formula, symmetry, system, method, remark, Tr(κL)/3 at 300 K with zero isotopic mass variance [W m⁻¹ K⁻¹]
BaCaAuAs, #216, -, GGA-PBEsol, doubtful: two programs disagree under PBEsol, 0.683
sphalerite (ZnS), -, +3% [110] uniaxial strain, r²SCAN, doubtful: two programs disagree under PBEsol, 33.84